LC-ωPBE-D3(BJ)/SMD//B3LYP-D4 predicts that the aqueous oxidation of the Si-Ge bond of SiF3-Ge(GeH3)3 (a cluster model of SiGe) by peracetic acid (3 further explicit waters, etchant at 1 mol/L, multistep oxidation) (remark: this method missed its lab check; the change with temperature is unreliable; ωB97M-V's barriers for Ge and SiGe are far above those from measured etch rates) has a log10 of the Eyring rate per bond in s⁻¹ (80 °C, 1 mol/L of etchant) of 2.9.